Computed values

We ran r²SCAN on Pd2TiO6 (P21/m) (temperature: 300) and found that its lattice thermal conductivity in its best direction at 300 K by the Boltzmann equation in r2SCAN is 45.31 W/(m K), its mean lattice thermal conductivity with one isotope of each element at 300 K by the Boltzmann equation in r2SCAN is 23.11 W/(m K), its share of the heat-carrying phonons' scattering that is by four-phonon collisions at 300 K by the Boltzmann equation in r2SCAN is 7.4 %, its free path beyond which half of the heat is carried at 300 K by the Boltzmann equation in r2SCAN is 73.6 nm, its lattice thermal conductivity along a at 300 K by the Boltzmann equation in r2SCAN is 15.54 W/(m K) and its lattice thermal conductivity along b at 300 K by the Boltzmann equation in r2SCAN is 45.31 W/(m K).

We ran r²SCAN on In2Ag2Te3Se (C2) (temperature: 300) and found that its lattice thermal conductivity in its best direction at 300 K by the Boltzmann equation in r2SCAN is 1.56 W/(m K), its mean lattice thermal conductivity with one isotope of each element at 300 K by the Boltzmann equation in r2SCAN is 1.46 W/(m K), its share of the heat-carrying phonons' scattering that is by four-phonon collisions at 300 K by the Boltzmann equation in r2SCAN is 25.8 %, its free path beyond which half of the heat is carried at 300 K by the Boltzmann equation in r2SCAN is 110.9 nm, its lattice thermal conductivity along a at 300 K by the Boltzmann equation in r2SCAN is 1.44 W/(m K) and its lattice thermal conductivity along b at 300 K by the Boltzmann equation in r2SCAN is 1.41 W/(m K).

We ran r²SCAN on ScSbO4 (I41md) (temperature: 300) and found that its lattice thermal conductivity in its best direction at 300 K by the Boltzmann equation in r2SCAN is 22.10 W/(m K), its mean lattice thermal conductivity with one isotope of each element at 300 K by the Boltzmann equation in r2SCAN is 19.72 W/(m K), its share of the heat-carrying phonons' scattering that is by four-phonon collisions at 300 K by the Boltzmann equation in r2SCAN is 2.9 %, its free path beyond which half of the heat is carried at 300 K by the Boltzmann equation in r2SCAN is 74.6 nm, its lattice thermal conductivity along a at 300 K by the Boltzmann equation in r2SCAN is 18.42 W/(m K) and its lattice thermal conductivity along b at 300 K by the Boltzmann equation in r2SCAN is 18.42 W/(m K).

We ran r²SCAN on BeV4Se8 (F-43m) (temperature: 300) (remark: without scattering by spins) and found that its lattice thermal conductivity in its best direction at 300 K by the Boltzmann equation in r2SCAN is 9.89 W/(m K), its mean lattice thermal conductivity with one isotope of each element at 300 K by the Boltzmann equation in r2SCAN is 10.07 W/(m K), its lattice thermal conductivity along a at 300 K by the Boltzmann equation in r2SCAN is 9.89 W/(m K), its lattice thermal conductivity along b at 300 K by the Boltzmann equation in r2SCAN is 9.89 W/(m K) and its lattice thermal conductivity along c at 300 K by the Boltzmann equation in r2SCAN is 9.89 W/(m K).